Computed values

| formula | space group | functional | remark | result |
|---|---|---|---|---|
| Ge3N4 | P31c | r2SCAN+rVV10 | - | minimum CB to CB+1 separation ΔE_min around the CBM 1.54 eV; electron effective mass in the lightest direction 0.26 m₀; electron effective mass in the heaviest direction 0.27 m₀; abs(E_c↑ − E_c↓) 0.00 eV; energy of the next band above the CBM at the same k-point, relative to the CBM 1.65 eV; closest approach in energy of the top valence band to the next lower band around the VBM 0.37 eV |
| RaLaAuS3 | Cmcm, No. 63 | r2SCAN+rVV10 | - | minimum CB to CB+1 separation ΔE_min around the CBM 0.18 eV; electron effective mass in the lightest direction 0.31 m₀; electron effective mass in the heaviest direction 0.37 m₀; abs(E_c↑ − E_c↓) 0.00 eV; energy of the next band above the CBM at the same k-point, relative to the CBM 0.50 eV; closest approach in energy of the top valence band to the next lower band around the VBM 0.08 eV |
| Mg2ZnS3 | Cc, No. 9 | r2SCAN+rVV10 | - | minimum CB to CB+1 separation ΔE_min around the CBM 1.08 eV; electron effective mass in the lightest direction 0.26 m₀; electron effective mass in the heaviest direction 0.27 m₀; abs(E_c↑ − E_c↓) 0.00 eV; energy of the next band above the CBM at the same k-point, relative to the CBM 1.19 eV; closest approach in energy of the top valence band to the next lower band around the VBM 0.00 eV |
| Zn2BeO3 | Imm2, No. 44 | r2SCAN | or more | minimum CB to CB+1 separation ΔE_min around the CBM 5.00 eV; energy of the next band above the CBM at the same k-point, relative to the CBM 5.00 eV |